Computed values

Task: estimate the PBEsol result for GB diffusion of Pd in the Σ5 (310)[001] symmetric tilt GB of fcc Rh (remark: the same calculation in r2SCAN missed its lab check).
Answer: migration barrier of the pair of substitutional Pd and a vacancy on Rh sites (along [001]) 1.22 eV and migration barrier of the pair of substitutional Pd and a vacancy on Rh sites (along [1-30]) 1.23 eV